PBEsol+U+V (U and V by linear response) run on Al2CoO4 (Fd-3m), element: Co finished: maximum atomic moment m_max within PBEsol+U+V = 2.50 Bohr magnetons
PBEsol+U+V (U and V by linear response) run on CrF6Mn2 (P42/mnm), element: Cr finished: maximum atomic moment m_max within PBEsol+U+V = 4.20 Bohr magnetons
PBEsol+U+V (U and V by linear response) run on F3Mn (C2/c), element: Mn finished: maximum atomic moment m_max within PBEsol+U+V = 3.28 Bohr magnetons
PBEsol+U+V (U and V by linear response) run on NiO3Tc (P-31c), element: Tc finished: maximum atomic moment m_max within PBEsol+U+V = 1.70 Bohr magnetons
PBEsol+U+V (U and V by linear response) run on α-AgF2, element: Ag finished: maximum atomic moment m_max within PBEsol+U+V = 0.56 Bohr magnetons
PBEsol+U+V (U and V by linear response) run on CoF6Mn (R-3), element: Co finished: maximum atomic moment m_max within PBEsol+U+V = 2.63 Bohr magnetons
PBEsol+U+V (U and V by linear response) run on Cl6ReV (P-31m), element: Re finished: maximum atomic moment m_max within PBEsol+U+V = 2.38 Bohr magnetons
PBEsol+U+V (U and V by linear response) run on FeS2O7 (C2) finished: maximum atomic moment m_max within PBEsol+U+V = 3.48 Bohr magnetons
PBEsol+U+V (U and V by linear response) run on BMnO3 (R-3), element: Mn finished: maximum atomic moment m_max within PBEsol+U+V = 4.27 Bohr magnetons
PBEsol+U+V (U and V by linear response) run on Fe5O12V3 (C2), element: V finished: maximum atomic moment m_max within PBEsol+U+V = 3.83 Bohr magnetons
PBEsol+U+V (U and V by linear response) run on MnO (P-6m2), element: Mn finished: maximum atomic moment m_max within PBEsol+U+V = 4.27 Bohr magnetons
PBEsol+U+V (U and V by linear response) run on Fe2O3 (C2/m), element: Fe finished: maximum atomic moment m_max within PBEsol+U+V = 3.85 Bohr magnetons